Computed values

formula & space group & method & result & experimental value \\
\hline
BaTiO3 & R-3m & r2SCAN & theoretical density 5.74 g/cm3; cohesive energy (E_coh) 6.42 eV/atom & BaTiO3 (perovskite type): density = 6.039 g/cm³ (X-ray cell volume) \\
SrIn4 & R-3m & r2SCAN & theoretical density 5.48 g/cm3; decomposition energy ΔEd (compound minus competing phases) 136 meV/atom; cohesive energy (E_coh) 2.55 eV/atom; total DOS at the Fermi energy 0.06 per eV per atom & - \\
Ag₂F₄K & I4/mmm & r2SCAN & theoretical density 4.64 g/cm3; decomposition energy ΔEd (compound minus competing phases) 65 meV/atom; cohesive energy (E_coh) 3.17 eV/atom; total DOS at the Fermi energy 0.18 per eV per atom & - \\
AgF₇Ru & C2 & r2SCAN & theoretical density 3.70 g/cm3; decomposition energy ΔEd (compound minus competing phases) 37 meV/atom; cohesive energy (E_coh) 3.42 eV/atom & - \\
Bi₂O₆Ra₃ & Cmcm & r2SCAN & theoretical density 8.83 g/cm3; cohesive energy (E_coh) 4.47 eV/atom & - \\
AsLuS & P4/nmm & r2SCAN & theoretical density 7.98 g/cm3; decomposition energy ΔEd (compound minus competing phases) -1 meV/atom; cohesive energy (E_coh) 5.05 eV/atom; total DOS at the Fermi energy 0.07 per eV per atom & - \\
CCoCr₂ & Pnma & PBE & theoretical density 7.69 g/cm3; cohesive energy (E_coh) 5.33 eV/atom; total DOS at the Fermi energy 0.96 per eV per atom & - \\
NaIn2 & Fd-3m & r2SCAN & theoretical density 5.13 g/cm3; decomposition energy ΔEd (compound minus competing phases) 39 meV/atom; cohesive energy (E_coh) 2.12 eV/atom; total DOS at the Fermi energy 0.49 per eV per atom & - \\
C₄Sc₃V & Immm & r2SCAN & theoretical density 4.18 g/cm3; total DOS at the Fermi energy 0.33 per eV per atom & - \\
Ni₁₂P₇Zr₂ & P6̄ & r2SCAN & theoretical density 7.42 g/cm3; decomposition energy ΔEd (compound minus competing phases) 1 meV/atom; cohesive energy (E_coh) 5.11 eV/atom; total DOS at the Fermi energy 0.35 per eV per atom & - \\
BHNa₂O₃ & Pnma & r2SCAN & theoretical density 2.41 g/cm3; decomposition energy ΔEd (compound minus competing phases) -18 meV/atom; cohesive energy (E_coh) 4.78 eV/atom & - \\
As₂ThU & R3̄m & r2SCAN & theoretical density 9.73 g/cm3; decomposition energy ΔEd (compound minus competing phases) 13 meV/atom; cohesive energy (E_coh) 5.68 eV/atom; total DOS at the Fermi energy 0.76 per eV per atom & - \\
CuPt-ordered GaAs₀.₅P₀.₅ & - & r2SCAN & theoretical density 4.74 g/cm3; decomposition energy ΔEd (compound minus competing phases) 10 meV/atom; cohesive energy (E_coh) 3.46 eV/atom & - \\
AuCs₂I₇ & I4/mmm & r2SCAN & theoretical density 4.62 g/cm3; decomposition energy ΔEd (compound minus competing phases) 18 meV/atom; cohesive energy (E_coh) 2.15 eV/atom & - \\
K₃Pt₄Ti & I4̄3m & r2SCAN & theoretical density 7.58 g/cm3; cohesive energy (E_coh) 3.58 eV/atom; total DOS at the Fermi energy 0.95 per eV per atom & - \\
Ca₃Mn₂NiSi₃ & P4/nmm & r2SCAN & theoretical density 3.46 g/cm3; decomposition energy ΔEd (compound minus competing phases) 10 meV/atom; cohesive energy (E_coh) 4.02 eV/atom; total DOS at the Fermi energy 0.34 per eV per atom & - \\
LiAlSiO4 & Pc & r2SCAN & theoretical density 2.60 g/cm3; decomposition energy ΔEd (compound minus competing phases) 31 meV/atom; cohesive energy (E_coh) 6.04 eV/atom & LiAlSiO4 (eucryptite): density = 2.667 g/cm³ \\
rutile magnesium difluoride & P4₂/mnm & r2SCAN & theoretical density 3.18 g/cm3; decomposition energy ΔEd (compound minus competing phases) -3803 meV/atom; cohesive energy (E_coh) 4.99 eV/atom & density = 3.18 g/cm³ (Irtran-1), cohesive energy = 352 kcal/mol, or 5.088 eV per atom \\
IrI₃ (iridium triiodide) & C2/m & r2SCAN+D4 & theoretical density 7.14 g/cm3; decomposition energy ΔEd (compound minus competing phases) -89 meV/atom & density = 7.4 g/cm³ (monoclinic) \\
ClH₂P & P2₁2₁2₁ & r2SCAN+D4 & theoretical density 1.67 g/cm3 & - \\
BaB2Se4 & I422 & PBE & theoretical density 4.45 g/cm3; cohesive energy (E_coh) 4.27 eV/atom & - \\
Co₃GaMn₂ & P3̄m1 & r2SCAN & theoretical density 8.34 g/cm3; cohesive energy (E_coh) 4.10 eV/atom; total DOS at the Fermi energy 0.39 per eV per atom & - \\
CaCl₂Cu₃H₆O₆ & C2 & r2SCAN+rVV10 & theoretical density 3.35 g/cm3; decomposition energy ΔEd (compound minus competing phases) 13 meV/atom; cohesive energy (E_coh) 3.96 eV/atom & - \\
inverse perovskite Ca₃OPb & - & r2SCAN & theoretical density 5.04 g/cm3; decomposition energy ΔEd (compound minus competing phases) -47 meV/atom; cohesive energy (E_coh) 4.15 eV/atom & - \\